* Si2CN4 (space group Aea2), Ag on Si's site: hybrid DFT (HSE06) shortest Ag–C bond length, q = +2 1.98 angstrom, off-center displacement of Ag (charge state +2) 1.93 angstrom, shortest Ag–C bond length, q = +1 1.96 angstrom, off-center displacement of Ag (charge state +1) 1.95 angstrom, shortest Ag–N bond length, q = -1 2.01 angstrom, off-center displacement of Ag (charge state -1) 0.60 angstrom